Simulation summary

Within PBEsol ΔSCF on r2SCAN+rVV10 geometries, a C atom (in C4H9S; bonded to 2 H, C and S) of reacted BuSH (split into C4H9S (on Ru) and H (on Ru)) on clean (0001) surface of ruthenium (0.99 nm⁻² coverage) (remark: not checked against measurements; other products may be lower) is found to have a core-level C 1s binding-energy shift (relative to C bonded to 2 H, C and S in gaseous BuSH, after adding the adsorbate-free surface's work function) of -1.26 eV.

A C atom (in C2H6FSi; bonded to 3 H and Si; one of 2 alike) of reacted SiMe3F (split into C2H6FSi (on Ru) and CH3 (on Ru)) on bare RuAl(110) (coverage 1.00 per nm²) was studied in r2SCAN ΔSCF on r2SCAN+rVV10 geometries (remark: not checked against measurements; other products may be lower), where its core-level C 1s binding-energy shift (relative to C bonded to 3 H and Si in gaseous SiMe3F, after adding the adsorbate-free surface's work function) equals -1.72 eV, its initial-state part of the C 1s shift (relative to C bonded to 3 H and Si in gaseous SiMe3F, after adding the adsorbate-free surface's work function) equals 0.31 eV and its final-state (screening) part of the C 1s shift (relative to C bonded to 3 H and Si in gaseous SiMe3F, after adding the adsorbate-free surface's work function) equals -2.03 eV.

Within PBEsol ΔSCF on r2SCAN+rVV10 geometries, a C atom (in C2H5; bonded to 2 H and C, and to 3 Mo of the surface) of reacted EtI (split into C2H5 (on Mo) and I (on Mo)) on clean (110) surface of molybdenum (0.89 nm⁻² coverage) (remark: not checked against measurements; other products may be lower) is found to have a core-level C 1s binding-energy shift (relative to C bonded to 2 H, C and I in gaseous EtI, after adding the adsorbate-free surface's work function) of -2.12 eV.

Within HSE06 ΔSCF on r2SCAN+rVV10 geometries, a C atom (in C5H3F6O2; bonded to H and 2 C) of reacted hexafluoroacetylacetone (enol) (turned into C5H3F6O2 (with H from the slab, on Si)) on Si(100)-(2×1) with the dangling bond of every dimer atom saturated by one H (0.85 nm⁻² coverage) (remark: not checked against measurements; other products may be lower) is found to have a C 1s core-level shift (CLS) referenced to C bonded to H and 2 C atoms in gas-phase hexafluoroacetylacetone (Hhfac) of -2.30 eV.

Within HSE06 ΔSCF on r2SCAN+rVV10 geometries, a C atom (in C8H19MoN2; bonded to 3 H and C; one of 6 alike) of the adsorbed product of the step O-Mo(NtBu)2(NMe2)* → O-MoH(NtBu)2* + MeN=CH2 (earlier: Mo(NtBu)2(NMe2)2 binds at O-H and loses NMe2 as HNMe2) on α-cristobalite SiO2(101) with 4.9 single silanols per nm² (coverage 0.61 per nm²) (remark: not checked against measurements; the product may have lower forms) is found to have a core-level C 1s binding-energy shift (relative to C bonded to 3 H and C in gaseous Mo(NtBu)2(NMe2)2) of 0.11 eV.

Within RPBE ΔSCF on r2SCAN+rVV10 geometries, a C atom (bonded to H, 2 C and Co; one of 5 alike) of intact adsorbed CoCp(CO)2 on clean (111) surface of copper (1.14 nm⁻² coverage) (remark: not checked against measurements) is found to have a core-level C 1s binding-energy shift (relative to C bonded to H, 2 C and Co in gaseous CoCp(CO)2, after adding the adsorbate-free surface's work function) of -1.72 eV.

A C atom (bonded to 3 H and O; one of 4 alike) of intact adsorbed Sn(OMe)4 on hydroxylated α-Al2O3(0001), with 15.3 bridging OH per nm² (coverage 0.73 per nm²) was studied in PBEsol ΔSCF on r2SCAN+rVV10 geometries (remark: not checked against measurements), where its core-level C 1s binding-energy shift (relative to C bonded to 3 H and O in gaseous Sn(OMe)4) equals -1.53 eV.

A C atom (bonded to 1 N at 1.52 Å and 3 Si at 1.96 to 1.99 Å; bonded to the added N; 1.3 Å into the 4H-SiC from the interface at the Si face (0001) of 4H-SiC) at a C dangling bond (backed by three C, a C on a Si site of the top layer) with N in place of the C (charge +1; spin moment 1 μB; 1.1 Å into the 4H-SiC from the interface at the Si face (0001) of 4H-SiC) in a stack of SiO2 on 4H-SiC(0001) and (000-1) (model 4) was studied in HSE06 ΔSCF (remark: atoms' shifts narrowly missed their lab check; one small model of the interface; the mean of any spin-split line), where its C 1s binding energy minus its average over interior sites of the 4H-SiC without the defect equals 2.35 eV.